{"formula": "L12 Pd3Cu", "xc": "vdW-DF2", "isotropic Poisson ratio (VRH)": 0.378, "longitudinal acoustic velocity (polycrystalline average) [km s⁻¹]": 4.016, "S-wave velocity of the polycrystalline material [km s⁻¹]": 1.781, "Debye temperature from elastic constants [K]": 237.0}